{"compound": "low-density amorphous InGaZnO4 (5.24 g/cm³)", "system": "O atom (neighbours Zn at 1.84 Å (which has 3 O), Ga at 1.86 Å (4 O), Zn at 1.90 Å (4 O); 3.05 Å from the defect) at an O vacancy (charge +2; the missing O was bonded to 2 Ga and 1 Zn; nearest metals Zn at 2.8 Å, Ga at 3.0 Å, Ga at 3.1 Å, Ga at 3.1 Å and Zn at 3.1 Å)", "method": "r2SCAN meta-GGA", "remark": "not checked against measurements; a learned potential made the glass; includes a lasting rearrangement of the glass; without the cell's charged background, about 0.2 eV higher per unit of positive charge; with the core hole its sign may differ", "initial-state O 1s binding-energy shift (relative to its element's mean in the defect-free film) [eV]": 0.49, "initial-state O 1s binding-energy shift (relative to the same atom without the defect) [eV]": 0.51}
{"compound": "a-InGaZnO (In:Ga:Zn = 1:1:2)", "system": "O atom (neighbours Zn at 1.96 Å (which has 4 O), In at 2.17 Å (4 O), In at 2.18 Å (6 O), In at 2.22 Å (5 O); 2.86 Å from the defect) at an O vacancy holding one H (charge +1; as H on metal; the missing O was bonded to 2 In and 2 Zn; nearest metals Zn at 1.9 Å, In at 2.1 Å, In at 2.5 Å, Zn at 3.0 Å and Ga at 3.4 Å)", "method": "r2SCAN meta-GGA", "remark": "not checked against measurements; a learned potential made the glass; without the cell's charged background, about 0.2 eV higher per unit of positive charge; with the core hole its sign may differ", "initial-state O 1s binding-energy shift (relative to its element's mean in the defect-free film) [eV]": 0.57, "initial-state O 1s binding-energy shift (relative to the same atom without the defect) [eV]": 0.32}
{"compound": "a-InGaZnO (In:Ga:Zn = 5:1:3)", "system": "O atom (bonded to 3 In and 1 Zn; 3.09 Å from the defect) at an O vacancy holding two H (charge 0; as two H on metals; the missing O was bonded to 3 In and 1 Zn; nearest metals In at 2.0 Å, In at 2.5 Å, Zn at 2.5 Å, In at 2.7 Å and In at 2.8 Å)", "method": "r2SCAN meta-GGA", "remark": "not checked against measurements; a learned potential made the glass; includes a lasting rearrangement of the glass; with the core hole its sign may differ", "initial-state O 1s binding-energy shift (relative to its element's mean in the defect-free film) [eV]": 0.23, "initial-state O 1s binding-energy shift (relative to the same atom without the defect) [eV]": 0.05}
{"compound": "non-crystalline In-Zn oxide of metal composition In:Zn = 1:5", "system": "O atom (bonded to 5 Zn; 2.62 Å from the defect) at interstitial H (charge -1; as H on metal; nearest metals Zn at 1.6 Å, In at 2.1 Å, Zn at 2.6 Å, Zn at 3.2 Å and Zn at 3.2 Å)", "method": "r2SCAN meta-GGA", "remark": "not checked against measurements; a learned potential made the glass; usually not the lowest form at this charge; without the cell's charged background, about 0.2 eV higher per unit of positive charge; with the core hole its sign may differ", "initial-state O 1s binding-energy shift (relative to its element's mean in the defect-free film) [eV]": 0.02, "initial-state O 1s binding-energy shift (relative to the same atom without the defect) [eV]": -0.57}
{"compound": "a-InGaZnO (In:Ga:Zn = 4:1:1)", "system": "O atom (neighbours In at 2.06 Å (which has 5 O), In at 2.13 Å (5 O), In at 2.21 Å (5 O), In at 2.45 Å (5 O); 2.4 Å from the defect) at an O vacancy (charge +2; the missing O was bonded to 2 In and 2 Ga; nearest metals Ga at 2.2 Å, In at 2.3 Å, In at 2.5 Å, Ga at 2.8 Å and Zn at 3.3 Å)", "method": "r2SCAN meta-GGA", "remark": "not checked against measurements; a learned potential made the glass; includes a lasting rearrangement of the glass; without the cell's charged background, about 0.2 eV higher per unit of positive charge; with the core hole its sign may differ", "initial-state O 1s binding-energy shift (relative to its element's mean in the defect-free film) [eV]": 0.59, "initial-state O 1s binding-energy shift (relative to the same atom without the defect) [eV]": 0.82}
{"compound": "a-SiO2 on a-InGaZnO4", "system": "model's only O atom bonded to three In in the amorphous InGaZnO4 in a stack", "method": "PBEsol on HSE06 geometries", "remark": "atoms' shifts narrowly missed their lab check; one small model of the interface", "initial-state O 1s binding-energy shift (relative to the mean line inside the amorphous InGaZnO4) [eV]": 0.09}
{"compound": "amorphous In-Ga-Zn oxide (In:Ga:Zn = 2:1:3)", "system": "O atom (bonded to 1 In, 1 Ga and 2 Zn; to 1 Ga and 2 Zn without the defect; 3.71 Å from the defect) at an O vacancy (charge +2; the missing O was bonded to 1 In, 1 Ga and 2 Zn; nearest metals Zn at 1.8 Å, In at 2.1 Å, Zn at 2.5 Å, Ga at 2.7 Å and Zn at 3.1 Å)", "method": "r2SCAN meta-GGA", "remark": "not checked against measurements; a learned potential made the glass; includes a lasting rearrangement of the glass; without the cell's charged background, about 0.2 eV higher per unit of positive charge; with the core hole its sign may differ", "initial-state O 1s binding-energy shift (relative to its element's mean in the defect-free film) [eV]": 0.51, "initial-state O 1s binding-energy shift (relative to the same atom without the defect) [eV]": 0.14}
{"compound": "non-crystalline In-Zn oxide of metal composition In:Zn = 1:1", "system": "O atom (bonded to 2 In and 2 Zn; 3.18 Å from the defect) at interstitial H (charge +1; as a hydroxyl; nearest metals Zn at 2.3 Å, Zn at 2.5 Å, In at 2.6 Å, Zn at 2.9 Å and In at 2.9 Å)", "method": "r2SCAN meta-GGA", "remark": "not checked against measurements; a learned potential made the glass; without the cell's charged background, about 0.2 eV higher per unit of positive charge; with the core hole its sign may differ", "initial-state O 1s binding-energy shift (relative to its element's mean in the defect-free film) [eV]": 0.19, "initial-state O 1s binding-energy shift (relative to the same atom without the defect) [eV]": 0.03}
{"compound": "a-InGaZnO (In:Ga:Zn = 3:1:1)", "system": "O atom (bonded to 4 In; 3.82 Å from the defect) at interstitial H (charge +1; as a hydroxyl; nearest metals In at 2.4 Å, In at 2.5 Å, In at 2.6 Å, Ga at 3.1 Å and In at 3.1 Å)", "method": "r2SCAN meta-GGA", "remark": "not checked against measurements; a learned potential made the glass; without the cell's charged background, about 0.2 eV higher per unit of positive charge; with the core hole its sign may differ", "initial-state O 1s binding-energy shift (relative to its element's mean in the defect-free film) [eV]": -0.02, "initial-state O 1s binding-energy shift (relative to the same atom without the defect) [eV]": 0.20}
{"compound": "amorphous In-Ga-Zn oxide (In:Ga:Zn = 2:1:1)", "system": "O atom (bonded to 3 In and 1 Zn; 3.21 Å from the defect) at an O vacancy holding one H (charge +1; as H on metal; the missing O was bonded to 3 In and 1 Zn; nearest metals Zn at 1.9 Å, In at 2.2 Å, In at 2.4 Å, In at 2.6 Å and In at 3.5 Å)", "method": "r2SCAN meta-GGA", "remark": "not checked against measurements; a learned potential made the glass; without the cell's charged background, about 0.2 eV higher per unit of positive charge; with the core hole its sign may differ", "initial-state O 1s binding-energy shift (relative to its element's mean in the defect-free film) [eV]": 0.02, "initial-state O 1s binding-energy shift (relative to the same atom without the defect) [eV]": 0.10}
{"compound": "amorphous In-Ga-Zn oxide (In:Ga:Zn = 4:2:3)", "system": "O atom (neighbours Ga at 1.85 Å (which has 4 O), Zn at 1.91 Å (4 O), In at 2.14 Å (5 O)), defect-free, quenched sample 3", "method": "r2SCAN meta-GGA", "remark": "not checked against measurements; a learned potential made the glass", "initial-state O 1s binding-energy shift (relative to its element's mean in the defect-free film) [eV]": -0.29}
{"compound": "non-crystalline Ga-Zn oxide of metal composition Ga:Zn = 1:1", "system": "O atom (bonded to 1 Ga and 3 Zn; 2.64 Å from the defect) at an O vacancy holding one H (charge +1; as H on metal; the missing O was bonded to 2 Ga and 2 Zn; nearest metals Ga at 1.8 Å, Zn at 2.0 Å, Ga at 2.5 Å, Zn at 2.7 Å and Zn at 2.9 Å)", "method": "r2SCAN meta-GGA", "remark": "not checked against measurements; a learned potential made the glass; without the cell's charged background, about 0.2 eV higher per unit of positive charge; with the core hole its sign may differ", "initial-state O 1s binding-energy shift (relative to its element's mean in the defect-free film) [eV]": 1.01, "initial-state O 1s binding-energy shift (relative to the same atom without the defect) [eV]": 0.21}